r²SCAN gives Cs2TeI4Cl2 in I4/mmm, no. 139 (remark: doubtful: the cell and its end members may not have kept one structure) a mixing energy relative to Cs2TeI6 and Cs2TeCl6 in the Fm-3m structure of 18.30 meV per atom.